Formula & Symmetry & Case & Theory & Remark & Result \\
\hline
ferroelectric LN & No. 161 & Ag$_\text{Nb}$ & r²SCAN & - & Bader charge on Ag for defect charge state q = -4 0.78 e \\
zircon-type ZrSiO$_4$ & - & Ag$_\text{i}$ & r²SCAN & this charge state isn't settled & Bader charge on Ag for defect charge state q = -2 -0.33 e \\